1. otherwise clean Si(001)-2×1, band of the Si-H stretch of SiH bonded to three Si (one mode per cell) at the reacting site after the step SiH2* → SiH* + H* (bridging neighbouring atoms of two dimers in one row (Si and Ge)), 2.4 nm² cell: DFT-PBEsol (remark: not checked against measurements; the product may have lower forms) infrared intensity (per cell, field normal to the surface) 8.0 km/mol